amorphous SiO2 containing one OH for every six silicon atoms (simulated as Si36O75H6), reaction Si-O + H2 → Si-H + H-O of one molecule with one Si-O bond, representative scissile bond of 1.61 Å, attacked Si center 4-fold coordinated by O, departing O 2-fold by Si with a bond angle of 157° | PBE0-D3(BJ) on r²SCAN+rVV10 geometries (remark: not checked against measurements; the glass is a bond-switching model) | insertion energy of the intact molecule from the gas phase to a site beside the bond in the empty glass 0.35 eV
gas-phase ion-pair formation e⁻ + CNMe → CN⁻ + CH3⁺ + e⁻, parent molecule: methyl isocyanide | CCSD(T)//ωB97X-D3(BJ) (remark: not checked against measurements) | thermodynamic threshold (T = 0 K) 10.11 eV